Simulation summary

r2SCAN predicts that tetragonal NbO(PO4) (P4mm) has a net magnetic moment of 0.0 μB per atom.
r2SCAN gives rhombohedral SrNiCuSi (R3m) a volume of 19 Å³ per atom.
linear response in PBEsol predicts that trigonal TaWC (P3m1) has an electron-phonon coupling λ of 0.33.
r2SCAN+rVV10 predicts that covellite CuS has a spin polarisation of the current, negative for the minority spin of 0.0 %, a root-mean-square Fermi velocity of 5.28 10⁵ m/s, a lowest plasma frequency of any direction of 1.51 eV, a resistivity times mean free path of 21.7 10⁻¹⁶ Ω m², a resistivity times mean free path, along the best axis of 15.5 10⁻¹⁶ Ω m² and a resistivity times mean free path, along the worst axis of 108.4 10⁻¹⁶ Ω m².
r2SCAN+rVV10 predicts that monoclinic RbSCN (Cm) has a change of the mean refractive index with pressure of 42.76 10⁻³ per GPa, a largest stress-optic coefficient of 60.1 per TPa, a largest acousto-optic figure of merit for longitudinal sound of 46.14 10⁻¹⁵ s³/kg and a largest Brillouin figure n⁷p²/ρv of 1726.5 10⁻⁹ m² s/kg.
r2SCAN predicts that tetragonal KAgSb (P4/nmm) has a formation energy of -0.3 eV per atom.
r2SCAN+rVV10 predicts that monoclinic NaBiO2 (C2/c) has a formation energy of -1.5 eV per atom.
r2SCAN predicts that rhombohedral Li8ZrO6 (R-3) has a mean electron effective mass of 3.14 electron masses.
PBEsol predicts that AcPdGe2Si (I4mm) has a net magnetic moment of 0.0 μB per atom.
r2SCAN gives pyrochlore-type La2Zr2O7 a net magnetic moment of 0.0 μB per atom.
PBEsol predicts that orthorhombic Sc2ZrS4 (Cmmm) has a formation energy of -1.9 eV per atom.
G0W0@r2SCAN predicts that rhombohedral ThMgH6 (R-3m) (start: r²SCAN) has a least direct gap by G0W0 from r2SCAN of 4.07 eV and an excess of the least direct gap over the band gap by G0W0 from r2SCAN of 0.33 eV.
r2SCAN predicts that hexagonal CaMoN2 (P63/mmc) has a density of 6.07 g/cm³ and a cohesive energy of 5.41 eV/atom.
HSE06, on the structure from r2SCAN predicts that tetragonal CsLuO2 (I-42d) has an electronic permittivity in HSE06 of 3.00.
r2SCAN gives orthorhombic CsMoAsO6 (Ima2) a computed Kane energy of the transition across the least direct gap of 0.29 eV.
PBEsol predicts that hexagonal TiSe (P63/mmc) has a computed band gap of 0.0 eV.